Computed values

Formula & Space group & Functional & Bandwidth of hyperbolic dispersion [eV] & Average imaginary part of the interband relative permittivity (800–2500 nm) \\
\hline
Ni5PtZn6 & Cmmm & r²SCAN & 0.00 & 21 \\
Mg2SnN & R-3m & r²SCAN & 2.30 & 17 \\
ordered Ta$_{0.3}$Nb$_{0.7}$ & C2/m & r²SCAN & 0.00 & 11 \\
Pr$_{2}$MgNi$_{2}$ & P4/mbm & r²SCAN & 0.00 & 47 \\
Sc$_{2}$Zn$_{5}$In & Cmcm & r²SCAN & 0.00 & 44 \\
Ca$_{2}$Pt$_{3}$GaSi$_{4}$ & P$\bar{4}$m2 & r²SCAN & 0.00 & 30 \\
FeNiAl$_{2}$ & P4/mmm & r²SCAN & 0.00 & 27 \\
Y6Rh5Pt & Cmmm & r²SCAN & 0.00 & 34 \\
Ca$_{3}$Ag$_{2}$Zn$_{4}$ & C2/m & r²SCAN & 0.00 & 27 \\
YZr2Cu & P4mm & r²SCAN & 0.00 & 49 \\
BaPd$_{2}$InSb & P4/nmm & r²SCAN & 0.00 & 29 \\
Nb14IrPd & Cmmm & r²SCAN & 0.00 & 66 \\
Ca2Ir3AuGa4 & P-4m2 & r²SCAN & 0.00 & 50 \\
CuZn & C2/m & r²SCAN & 0.00 & 10 \\
Hf2NbVGe2 & Immm & r²SCAN & 0.00 & 33 \\
Mg$_{8}$AuGa$_{2}$ & Immm & r²SCAN & 0.00 & 41 \\